## Cs3IO(IO3)2 in P1, triclinic
r2SCAN+rVV10 results
mean atomic volume: 22.6 A^3/atom

## NaCoIn5 in P4/mmm, tetragonal
r²SCAN results
mean atomic volume: 22.2 A^3/atom